Formula, Space group, Functional, Formation energy per atom [eV per atom], observed
MnAlBr5, "C2/c, no. 15", r²SCAN+U+rVV10, -1.18, -
MnFe4SiB2, "I4/mcm, no. 140", DFT (r2SCAN), -0.28, -
AgCuInGaTe4, I-4, r²SCAN+rVV10, -0.32, -
CeOCl, "P4/nmm, no. 129", r²SCAN+U, -3.51, "formation enthalpy = -239 kcal/mol, or -3.45 eV/atom (298 K)"
ZnMoN2, "P63mc, no. 186", DFT (r2SCAN), -0.43, -
La3NbO7, "C2221, no. 20", DFT (r2SCAN), -3.57, -
ordered Bi2Se1.5S1.5, "Pmc21, no. 26", r²SCAN+rVV10, -0.44, -
Hf4BN3, "Pm-3m, no. 221", DFT (r2SCAN), -1.67, -
Ag6ZnF12, "R-3, no. 148", DFT (r2SCAN), -1.48, -
Rb3CuF6, I4/m, DFT (r2SCAN), -2.55, -
SC16 GaAs, "Pa-3, no. 205", DFT (r2SCAN), -0.29, "GaAs (F-43m): formation enthalpy = -17 kcal/mol, or -0.369 eV/atom (298 K)"
Mo2C, "Pbcn, no. 60", DFT (r2SCAN), -0.13, "formation enthalpy = -52.3 kJ/mol (orthorhombic, 298 K)"
AcSI, "R-3m, no. 166", r²SCAN+rVV10, -2.25, -
lanarkite (Pb2O(SO4)), -, DFT (r2SCAN), -1.52, formation enthalpy = -280 kcal/mol (lanarkite)
Sn2P2S6, Pc, DFT (r2SCAN), -0.41, -
Bi5Nb3O15, "Pnc2, no. 30", r²SCAN+rVV10, -2.13, -
Sr2Hf3O8, "C2/m, no. 12", DFT (r2SCAN), -3.62, -
ordered Hg0.25Cd0.75O, "Pmn21, no. 31", DFT (r2SCAN), -0.94, -
V3MoS8, "Cm, no. 8", r²SCAN+rVV10, -1.02, -
alpha-PbO2, -, DFT (r2SCAN), -0.96, formation enthalpy = -265.95 kJ/mol (α (columbite type))
CdUO4, "Cmmm, no. 65", DFT (r2SCAN), -2.66, -
CsFeF3, "C2/c, no. 15", r²SCAN+U, -2.76, -
NaMn(SeO4)2, "C2/m, no. 12", DFT (r2SCAN), -1.18, -
Yb(NH2)2, "I41/amd, no. 141", DFT (r2SCAN), -0.64, -